Calculated properties

Task: estimate the HSE06@PBE result for WMoSeTe3 (space group P3m1) (remark: doubtful: the step to a band edge, which was taken from another method's bands, may not hold here).
Answer: calculated widest gap near the Fermi level 1.089 eV and calculated gap between filled and empty levels 1.089 eV

Task: estimate the DFT (PBE) result for the (10-10) surface of TaMoN2 (space group P-3m1) (7.4 Å film).
Answer: work function 4.4 eV